Computed values

alpha-Al2O3 (R-3c, No. 167), vacancy on the Al sublattice, charge -1, spin 1, about C1 symmetry, nucleus: Al with 6 O at 1.83 to 1.99 Å, 1.93 Å from the atom with the most spin
functional: DD-PBE0 on HSE06 geometries
remark: the isotropic part lacks core polarization
a_iso(²⁷Al): -12.3 MHz
axial part b of the aluminum-27 hyperfine interaction (A∥ = A_iso + 2b): 0.69 MHz

AlN, P at the Al position, charge -1, spin 1/2, about Cs symmetry, nucleus: Al with 4 N at 1.88 to 1.90 Å, 5.03 Å from the atom with the most spin, mean of 2 alike
functional: r2SCAN on HSE06 geometries
remark: this charge is never the stable one; the isotropic part lacks core polarization
a_iso(²⁷Al): 10.5 MHz
axial part b of the aluminum-27 hyperfine interaction (A∥ = A_iso + 2b): 0.70 MHz